First-principles data

Q: What does r2SCAN meta-GGA give for a (100) slab of intermetallic TiNi4Cu3 (I4/mmm) (7.3 Å thick layer)?
A: The electron work function is 4.55 eV.

Q: What does r2SCAN meta-GGA give for intermetallic MnFe2Ni2 (P4/mmm)?
A: The V/N is 11.8 Å³/atom.

Task: estimate the r2SCAN meta-GGA result for a Te_I center (site 2 of 2) in potassium scandium thallium iodide (K2ScTlI6) (R3) (1/24 substitution).
Answer: computed widest DOS gap near the Fermi level E_F 1.313 eV and computed HOMO-LUMO energy gap ΔE_HL 0.850 eV

Task: estimate the DFT (PBEsol) result for a N_O center in lithium strontium niobium oxide (Li3SrNb4O12) (Im-3) (1/24 substitution).
Answer: ΔE_sub 3.28 eV